Within r2SCAN, sigma-5 (310)[001] symmetric tilt grain boundary in fcc Cu with Al impurity (1 solute atom per 0.81 nm²) (remark: this method missed its lab check) is found to have a segregation energy from a substitutional site in bulk Cu (negative if bound) (most stable site) of -0.19 eV.
Within r2SCAN, silicon at the coincidence-lattice interface of copper (111) with the titanium-terminated (111) face of TiN (substituting on the most compressed Cu site, one solute atom per 0.66 nm², matched at 4:3 surface cells, rotated by 30°, TiN strained by -2.4% and -2.4%) (remark: not checked against measurements; an idealized interface, with no sites tried inside the TiN) is found to have a segregation energy from a substitutional site in bulk Cu (negative if bound) of -0.04 eV.
Bi segregant at the Ta-terminated Cu(111)/WC-type TaN(0001) coincidence interface (substituting on the most compressed Cu site, one solute atom per 0.66 nm², matched at 4:3 surface cells, rotated by 30°, TaN strained by -0.6% and -0.6%) was studied in r2SCAN (remark: not checked against measurements; an idealized interface, with no sites tried inside the TaN), where its segregation energy from a substitutional site in bulk Cu (negative if bound) equals -0.04 eV.